Task: estimate the HSE06 hybrid DFT result for Ni2V3 (I4/mmm).
Answer: calculated band gap E_g 0.00 eV

Task: estimate the r2SCAN+D3(BJ) result for O4Os (I-42m) (at 2 GPa) (remark: without LO-TO splitting).
Answer: highest Γ-point phonon frequency 1030 cm-1

Task: estimate the DFT (PBEsol) result for CuFeN (P4/nmm) (at 12 GPa).
Answer: electronic density of states near the Fermi level (within about 0.2 eV) 0.919 states/eV per atom, spin polarisation in the vicinity of the Fermi level -45.93 % and maximum spin magnetic moment on a single atom 1.359 μ_B

Q: What does HSE06 hybrid DFT give for CrF5Rb2 (P4/mmm)?
A: The calculated band gap E_g is 5.13 eV.

Task: estimate the PET-OMAD-S (machine-learned potential) result for CaCu2Ga2Sr (P-3m1).
Answer: K_0 45 GPa

Q: What does SevenNet-0 (machine-learned potential) give for AlNi2W (P63/mmc) (remark: without LO-TO splitting)?
A: The highest Γ-point phonon frequency is 384 cm-1.

Q: What does r2SCAN meta-GGA give for MgSe3Zn2 (P63mc) (remark: without LO-TO splitting)?
A: The highest Γ-point phonon frequency is 337 cm-1.

Q: What does DFT (PBEsol) give for Ni5Ag (P4/mmm) (on the lattice of Pd5Ag) (remark: doubtful: a control may not isolate what it is meant to, or may not be quite as described)?
A: The magnetic moment per atom is 0.56 Bohr magnetons per atom.